Ti solute at the Σ9 (111)/(1̄1̄5)[11̄0] asymmetric tilt GB in fcc Cu, on a Cu site at a distance of 3.4 Å from the grain boundary plane, 1 solute atom per 1.00 nm² of boundary | DFT (r2SCAN) (remark: this method missed its lab check) | solute segregation energy, referenced to a substitutional site in bulk Cu (negative values favour segregation): -0.12 eV